Computed values

an isolated slab with 8 metal-atom layers built from bulk P21/c Hf0.5Zr0.5O2 in the (110) orientation (alternating planes of hafnium and zirconium, uptake of 1 HCl per 38 Å² cell on each face) was studied in r2SCAN+rVV10 (remark: not checked against measurements; sensitive to the arrangement of H), where its abs. face-to-face vacuum-level offset equals 0.13 eV and its ionisation energy change ΔIE from the bare film (bulk band-edge reference, two-face average) equals 2.02 eV. an unsupported ultrathin film of rutile-phase SnO2 (P42/mnm) consisting of 10 cation planes parallel to (001) (1 HF adsorbed on each surface per 23 Å² cell) was studied in r2SCAN on r2SCAN+rVV10 geometries (remark: not checked against measurements; sensitive to the arrangement of H), where its abs. face-to-face vacuum-level offset equals 0.06 eV. Within r2SCAN+rVV10, a free-standing (10-10) film of 10 cation layers cut from α (corundum, R-3c) Ga2O3 (indexed on a 5.0 × 5.0 × 13.4 Å cell, with 3 HF taken up on each face per 67 Å² cell) (remark: not checked against measurements; sensitive to the arrangement of H) is found to have an abs. face-to-face vacuum-level offset of 0.00 eV. an unsupported ultrathin film of rutile-phase GeO2 (P42/mnm) consisting of 6 cation planes parallel to (100) (3 adsorbed HF per face in a 2×2 cell (51 Å²)) was studied in r2SCAN on r2SCAN+rVV10 geometries (remark: not checked against measurements; sensitive to the arrangement of H), where its abs. face-to-face vacuum-level offset equals 0.53 eV. an isolated slab with 6 metal-atom layers built from bulk ferroelectric Pca21 ZrO2 in the (010) orientation (P ∥ c, 4 H2O(ads) per face, 27 Å² cell) was studied in LDA on r2SCAN+rVV10 geometries (remark: not checked against measurements; some molecules are loosely bound and turn easily; sensitive to the arrangement of H), where its abs. face-to-face vacuum-level offset equals 0.02 eV. free-standing TiO2(110) (α-PbO2-type parent phase, Pbcn, No. 60, thickness of 4 cation layers) (reference cell for hkl: 4.5 × 5.5 × 4.9 Å, adsorbate loading per face: 2 HF per 35 Å²) was studied in LDA on r2SCAN+rVV10 geometries (remark: not checked against measurements; sensitive to the arrangement of H), where its abs. face-to-face vacuum-level offset equals 0.00 eV. a free-standing (0001) film of 4 cation layers cut from hexagonal (P-3m1) La2O3 (orientation referred to a 3.9 Å × 3.9 Å × 6.1 Å cell, 2×2 periodic cell, after adsorption of 1 H2O per 53 Å² on each face) was studied in r2SCAN+rVV10 (remark: not checked against measurements; it may have no barrier to the lower form; sensitive to the arrangement of H; only metastable), where its abs. face-to-face vacuum-level offset equals 0.00 eV and its ionisation energy change ΔIE from the bare film (bulk band-edge reference, two-face average) equals -0.60 eV.